compound, symmetry, case, method, remark, result
L10 FeNi(110) surface, -, thickness t = 8.7 Å, PBEsol, -, surface energy 2.77 J/m^2
WVS4, P-6m2, "neutral interstitial vanadium, 24-site supercell, all Δμ = 0 relative to the elemental phases", LDA, doubtful: it includes the strain energy of another functional's geometry, defect formation enthalpy ΔH_f -1.18 eV
Cs2SiF6(110) surface, Fm-3m, thickness t = 6.3 Å, PBEsol, -, valence band maximum below the vacuum level 7.73 eV
Ta2TiVO8, Cm, -, r2SCAN, -, calculated energy gap 0.00 eV
TiTaAl4(100) surface, P2/m, thickness t = 18.1 Å, r2SCAN, -, density of electronic states g(E) within roughly 0.2 eV on either side of the Fermi level 0.391 states/eV per atom
SnSi7, Pmm2, "v_Si^{×} defect (site 3 of 5), Si-rich case, periodic cell with 32 atoms", PBE, -, defect formation enthalpy ΔH_f 3.65 eV
MgZnCdHgSe4, Pm, -, PBEsol+D3(BJ), doubtful: it includes the strain energy of another functional's geometry, formation energy from the elements -0.56 eV per atom
HfZrS4, I-4m2, -, HSE06@PBE, -, calculated direct band gap 1.914 eV